| Compound | Space group | Case | Method | Remark | Result |
|---|---|---|---|---|---|
| Pt4Ag | C2/m | (001) surface, 6.0 Å film | LDA | - | calculated band gap 0.00 eV |
| monoclinic TaCrCa2O6 | C2/m, #12 | chromium-site nickel (NiCr), 1 in 4 | vdW-DF-C09 | not the ground state; doubtful: it includes the strain energy of another functional's geometry | substitution energy 3.24 eV |